We ran r2SCAN+rVV10 on RbMnCu₃As₂ [Pnma, #62] and found that its ρ is 5.97 g cm⁻³, its decomposition energy (negative if stable) is 61 meV atom⁻¹, its cohesive energy per atom is 3.51 eV atom⁻¹ and its density of states at the Fermi energy is 0.38 per eV per atom.
We ran r2SCAN on Y₂Mn₆O₉ [C2/m, #12] and found that its ρ is 5.08 g cm⁻³, its decomposition energy (negative if stable) is 70 meV atom⁻¹ and its cohesive energy per atom is 5.54 eV atom⁻¹.
We ran r2SCAN+rVV10 on LiBaP [P-6m2] and found that its ρ is 3.87 g cm⁻³, its decomposition energy (negative if stable) is 38 meV atom⁻¹ and its cohesive energy per atom is 3.54 eV atom⁻¹.
When bismuth triiodide [P4₂2₁2, #94] is calculated with PBE, the ρ is 5.80 g cm⁻³, the decomposition energy (negative if stable) is 195 meV atom⁻¹ and the cohesive energy per atom is 1.91 eV atom⁻¹. Measurements on BiI3 (R-3) find a cohesive energy of 1.62 eV per atom (heats of formation). Measurements on BiI3 (hexagonal, R-3) find a density of 5.778 g/cm³ (288 K).
We ran r2SCAN on La₂PoI₄ [C2/m, #12] and found that its ρ is 5.93 g cm⁻³, its decomposition energy (negative if stable) is 31 meV atom⁻¹ and its cohesive energy per atom is 3.85 eV atom⁻¹.
We ran r2SCAN+U on ferrous pyrophosphate [P2₁/c, #14] and found that its ρ is 3.89 g cm⁻³ and its decomposition energy (negative if stable) is -19 meV atom⁻¹.
We ran r2SCAN+D4 on Se₆Br₃Cl [P1, #1] and found that its ρ is 4.23 g cm⁻³ and its decomposition energy (negative if stable) is 1 meV atom⁻¹.
We ran PBE on lanthanum oxyhydride [Pnma, #62] and found that its ρ is 5.79 g cm⁻³, its decomposition energy (negative if stable) is 12 meV atom⁻¹ and its cohesive energy per atom is 5.40 eV atom⁻¹.
We ran r2SCAN+rVV10 on NaCrP2S6 [C2/c] and found that its ρ is 2.51 g cm⁻³, its decomposition energy (negative if stable) is 34 meV atom⁻¹ and its cohesive energy per atom is 3.73 eV atom⁻¹.
When CsRb₄Br₅ [Cmcm, #63] is calculated with r2SCAN+rVV10, the ρ is 3.39 g cm⁻³, the decomposition energy (negative if stable) is 33 meV atom⁻¹ and the cohesive energy per atom is 3.12 eV atom⁻¹.
We ran r2SCAN+rVV10 on Cu₂GaTe₃ [Cc, #9] and found that its ρ is 6.16 g cm⁻³, its decomposition energy (negative if stable) is -3 meV atom⁻¹, its cohesive energy per atom is 3.37 eV atom⁻¹ and its density of states at the Fermi energy is 0.40 per eV per atom.
When RbLiCrO4 [P31c] is calculated with PBE, the ρ is 2.86 g cm⁻³, the decomposition energy (negative if stable) is -17 meV atom⁻¹ and the cohesive energy per atom is 4.79 eV atom⁻¹.
We ran r2SCAN+rVV10 on monoclinic gallium oxide and found that its ρ is 5.98 g cm⁻³, its decomposition energy (negative if stable) is -367 meV atom⁻¹ and its cohesive energy per atom is 5.07 eV atom⁻¹. When it is measured, the density is 5.95 g/cm³ (β) and the cohesive energy is 4.94 eV per atom (heats of formation).
When LuCdAl [P6̄m2, #187] is calculated with r2SCAN, the ρ is 8.06 g cm⁻³, the cohesive energy per atom is 3.38 eV atom⁻¹ and the density of states at the Fermi energy is 0.28 per eV per atom.
When Mn₃Os₃Si₂P [P6̄2m, #189] is calculated with r2SCAN, the ρ is 11.22 g cm⁻³, the decomposition energy (negative if stable) is 34 meV atom⁻¹, the cohesive energy per atom is 5.58 eV atom⁻¹ and the density of states at the Fermi energy is 0.31 per eV per atom.
We ran r2SCAN on MnSbO₄ [I4₁md, #109] and found that its ρ is 6.05 g cm⁻³, its cohesive energy per atom is 4.64 eV atom⁻¹ and its density of states at the Fermi energy is 0.12 per eV per atom.
When OsV₂O₆ [P4̄2₁m, #113] is calculated with r2SCAN, the ρ is 7.10 g cm⁻³, the cohesive energy per atom is 5.94 eV atom⁻¹ and the density of states at the Fermi energy is 0.12 per eV per atom.
When lithium fluoride is calculated with PBEsol, the ρ is 2.68 g cm⁻³. When it is measured, the density is 2.64 g/cm³ (NaCl type).
When CaMg₂Sb₂ [P3̄m1, #164] is calculated with r2SCAN, the ρ is 3.87 g cm⁻³, the decomposition energy (negative if stable) is -98 meV atom⁻¹ and the cohesive energy per atom is 3.01 eV atom⁻¹. In the lab, it shows a density of 3.95 g/cm³ (Al2CaSi2 type, direct density measurement).
When Ac2ZrO4I2 [I4/mmm] is calculated with r2SCAN+rVV10, the ρ is 7.31 g cm⁻³, the decomposition energy (negative if stable) is 223 meV atom⁻¹ and the cohesive energy per atom is 6.22 eV atom⁻¹.
We ran PBE on potassium bromate [R3m, #160] and found that its ρ is 2.96 g cm⁻³, its decomposition energy (negative if stable) is 87 meV atom⁻¹ and its cohesive energy per atom is 2.95 eV atom⁻¹. In experiments on KBrO3 (R3m), the density is 3270 kg/m³ (291 K).
When iridium disulfide [P3̄m1, #164] (nonmagnetic calculation) is calculated with r2SCAN+rVV10, the ρ is 8.26 g cm⁻³, the cohesive energy per atom is 4.97 eV atom⁻¹ and the density of states at the Fermi energy is 0.442 per eV per atom. When IrS2 (Pnma) is measured, the cohesive energy is 4.77 eV per atom. When IrS2 (orthorhombic, Pnma) is measured, the density is 8.43 g/cm³.
When Li₂CoAlO₄ [P4₁22, #91] is calculated with r2SCAN+U, the ρ is 4.30 g cm⁻³ and the decomposition energy (negative if stable) is 5 meV atom⁻¹.
When cesium selenite [P3̄m1, #164] is calculated with r2SCAN+rVV10, the ρ is 4.48 g cm⁻³ and the cohesive energy per atom is 3.77 eV atom⁻¹.